DFT results

formula & space group & method & remark & mixing energy relative to BaSrSi and BaMgSi in the Pnma structure [meV per atom] \\
\hline
Ba$_2$SrMgSi$_2$ & Pmc2$_1$, #26 & optB88-vdW & doubtful: it includes the strain energy of another functional's geometry & 16.82 \\